Calculated properties

amorphous phase of GeSe, reaction Ge-Ge + CH3OH → Ge-OCH3 + H-Ge of one molecule with one Ge-Ge bond, at one 2.6 Å bond picked as typical, with the attacked Ge bonded to 3 Se and 1 Ge, and the leaving Ge to 2 Se and 1 Ge at angles of 94° and 103° to the bond, with the molecule beside it, before it reacts; r²SCAN+rVV10 (remark: a learned potential made the glass); Ge–Ge distance between the attacked center and the leaving atom 2.62 Å; distance of the molecule's oxygen atom from the attacked germanium atom 3.62 Å; distance between the attacking molecule's oxygen and the transferring hydrogen 0.97 Å; interatomic distance between the departing Ge and the migrating H 4.18 Å
(110)-oriented CuCl surface, reaction Cu* + Cl* + 2 N2H4(g) → Cu vacancy + CuCl(N2H4)2(g) at a top Cu atom (originally bonded to 3 Cl), surface unit cell of 1.60 nm²; HSE06-D3(BJ)//r²SCAN+rVV10 (remark: not checked against measurements; the whole slab distorted, so it may not be the real surface); ΔE_rxn per atom removed (overall reaction) 0.59 eV
wurtzite zinc oxide, zinc vacancy adjacent to indium on the zinc site (VZn–InZn), spin-polarized, total moment 1 μB at charge state 0 and 0 μB at charge state -1; r2SCAN (remark: such barriers missed their lab check, and real ones can be far lower); classical electron capture barrier at charge 0 from the configuration coordinate diagram 0.34 eV; Marcus electron-capture barrier, q = 0 0.46 eV; ΔE_b for hole capture, q = -1 (classical, from potential energy curves along the configuration coordinate) 0.00 eV; E_b (Marcus), hole capture, q = -1 0.00 eV
reaction TiCpNCl3* → TiCpCl3* + N* on N/Ti-terminated TiN(100); harmonic transition-state theory on rev-vdW-DF2 (remark: this method missed its lab check on barriers; no saddle was found on the path); log10 of the rate constant of the forward reaction in s⁻¹ at 200 °C -16.0; log10 of the rate constant of the forward reaction in s⁻¹ at 300 °C -10.8; log10 of the rate constant of the forward reaction in s⁻¹ at 400 °C -7.1
α-cristobalite SiO2(101) slab bearing 4.9 single silanols (≡Si-OH) per square nanometer of surface, band of the O-H stretch of hydrogen-bonded OH bonded to Si (the 4th highest in wavenumber of 4 such; one mode per cell) at the reacting site before the step Si-O-H* + HfCl4 → Si-O-HfCl3* + HCl (earlier: SiCl4 binds at O-H and loses Cl as HCl, then H2O replaces the grafted group's Cl with OH, releasing HCl (three times)), 1.6 nm² supercell; r²SCAN+rVV10 (remark: such values missed their lab check in r2SCAN+rVV10); ω_harm 3420 cm⁻¹; harmonic frequency ω of the deuterated analog (D for H) 2494 cm⁻¹
c-boron nitride, cobalt on the boron site (CoB), charge -1, spin 3/2, about Td symmetry, nucleus: N with 4 B at 1.54 to 1.57 Å, 3.98 Å from the atom with the most spin, mean of 12 alike; r²SCAN on HSE06 geometries (remark: in a test radical the isotropic part was over 25% off the all-electron value); ¹⁴N isotropic hyperfine coupling constant 1.35 MHz; axial part b of the ¹⁴N hyperfine interaction (A∥ = a_iso + 2b) 0.23 MHz
Ru2Al3 (I4/mmm), Sb on Ru's site; RPBE on r²SCAN geometries (remark: not checked against measurements); solution energy of Sb relative to bulk Sb and bulk Ru 3.16 eV
Mg at the Σ5 (210)[001] symmetric tilt grain boundary in fcc Al, substituting for Al, 1.12 solute atoms per nm²; LAK + Landauer transport (remark: the same calculation in r2SCAN missed its lab check on pure metals' clean boundaries; may not be converged); segregation-induced change in GB specific resistance 0.046 fΩ m²; Sharvin-corrected specific resistance 0.495 fΩ m²; mean probability of electron backscattering at the interface 40.7 %; conductance per area from the Landauer formula 0.8210 ×10¹⁵ S/m²